rVV10 predicts that Bi2 O4 Sr3 Te2 (R3̄m, #166) has a heat of formation of -1.77 eV per atom.

hybrid DFT (HSE06) predicts that AgInGa4Te3SSe4 (Cm) has a density ρ of 5.214 g/cm³, an average distance from each atom to its closest neighbor of 2.486 Å, a lattice parameter a of 8.012 Å, a b of 7.976 Å, a c-axis lattice parameter of 12.28 Å and a β (conventional cell) of 90.91 deg.

SCAN predicts that Na1 O8 Sc1 W2 (I4̄, #82) has a calculated minimum direct band gap of 3.814 eV.

DFT (r2SCAN) gives Be2 Li2 P1 Sb1 (P4mm, #99) (in the unit cell of Li₂Be₂PAs) an average distance from each atom to its closest neighbor of 2.359 Å and a mean bond length between the Sb site and its 4 nearest neighbours of 2.429 Å.

PBEsol+SOC gives Al3 Co4 W1 (I4/mmm, #139) (in the unit cell of WRu₄Al₃) a magnetic moment of 0.38 μ_B/atom.

EAM (force field) predicts that Au1 Ni4 (C2/m, #12) has a bulk modulus of 139 GPa.

DFT (r2SCAN) predicts that TiTaV2Ge2 (P4mm) has an intrinsic resistivity at 300 K of 24.3 μΩ-cm.

mBEEF predicts that Ag1 Ti1 (Cmme, #67) (in the unit cell of MgTi) has an average DOS within approximately ±0.2 eV of the Fermi level of 0.854 states/eV per atom and an average electron speed at the Fermi level of 2.329 10⁵ m/s.